Calculated properties

Formula & Space group & Theory & Result & experiment \\
\hline
Fe6 Ge6 Li1 & P6/mmm & DFT (r2SCAN) & ρ_calc 7.31 g/cm³; cohesive energy 4.16 eV per atom; total DOS at the Fermi energy 0.409 per eV per atom & Fe6 Ge6 Li1 (hexagonal, P6/mmm): density 7.21 g/cm³ (directly measured, not X-ray density) \\
Ce1 O6 Ta2 & C2/m & DFT (PBE) & ΔHf -2.93 eV per atom & - \\